[DD-PBE0 on HSE06 geometries] aluminum nitride AlN, Se_N defect, charge 0, spin 1/2, about Cs symmetry, nucleus: Al with 4 N at 1.88 to 1.92 Å, 3.27 Å from the atom with the most spin: ²⁷Al quadrupolar coupling constant = -2.72 MHz, spin density integrated over the atom's Voronoi cell = 0.011 electrons
[DD-PBE0 on HSE06 geometries] alpha-Al₂O₃, Pd_Al defect, charge -1, spin 1, about C3 symmetry, nucleus: Al with 6 O at 1.84 to 2.01 Å, 2.8 Å from the atom with the most spin, mean of 3 alike: ²⁷Al quadrupolar coupling constant = -1.70 MHz, spin density integrated over the atom's Voronoi cell = -0.003 electrons